Calculated properties

freestanding Hf$_{0.5}$Zr$_{0.5}$O$_{2}$ membrane with ($\bar{1}$11) faces and 5 cation layers, derived from the monoclinic P21/c polymorph, 1 HF adsorbed on each side of the slab per 44 Å² cell, alternating Hf and Zr cation planes
functional: r2SCAN+rVV10
remark: not checked against measurements; sensitive to the arrangement of H
mean bond length of OH bound to 2 cations (at the face with the lower vacuum level): 2.18 Å
mean Bader charge of OH bound to 2 cations (at the face with the lower vacuum level): -0.68 e